Crystal & System & Method & Remark & Result \\
\hline
uncovered W(100) substrate & one impact of a neutral 25 eV He atom, perpendicular impact, aimed 1.63 Å laterally from a surface W at the very top and 1.06 Å from a deeper W 1.5 Å beneath the top, 0 K slab, at the instant of greatest force on the projectile & r²SCAN molecular dynamics & one trajectory, not a mean & force on the projectile 83.5 eV/Å; distance from the projectile to the nearest W atom 1.04 Å; kinetic energy of the projectile 1.49 eV \\
adsorbate-free amorphous Al$_{2}$O$_{3}$ & one impact of a neutral 25 eV H atom, incident along the normal, aimed at a point 0.1 Å from the highest Al atom, on a line that passes 0.10 Å from Al 0.5 Å below the top and 1.69 Å from O at the top, slab at 0 K, at the moment of the greatest force on the projectile & r²SCAN molecular dynamics & one trajectory, not a mean; a learned potential made the glass & force on the projectile 93.3 eV/Å; distance from the projectile to the nearest Al atom 0.69 Å; depth of the projectile (below the host's highest atom, negative above it) -0.17 Å; kinetic energy of the projectile 0.57 eV \\
clean (100) surface of silicon with buckled dimers in a p(2×2) arrangement & one impact of a neutral 25 eV Kr atom, perpendicular impact, aimed 1.79 Å laterally from a surface Si at the very top and 0.84 Å from a deeper Si 1.4 Å beneath the top, 0 K slab, at the instant of greatest force on the projectile & r²SCAN molecular dynamics & one trajectory, not a mean & force on the projectile 12.8 eV/Å; distance from the projectile to the nearest Si atom 2.00 Å; depth of the projectile (below the host's highest atom, negative above it) 0.02 Å; kinetic energy of the projectile 13.67 eV \\
uncovered Ru(0001) substrate & one impact of a neutral 5 eV Cl atom, normal incidence, aimed 0.1 Å from the topmost Ru atom, impact parameters 0.10 Å to top-layer Ru and 1.48 Å to Ru lying 2.0 Å below the top, slab temperature 0 K, at maximum force on the projectile & r²SCAN molecular dynamics & one trajectory, not a mean & force on the projectile 31.8 eV/Å; distance from the projectile to the nearest Ru atom 1.66 Å; depth of the projectile (below the host's highest atom, negative above it) -1.62 Å; kinetic energy of the projectile 0.20 eV \\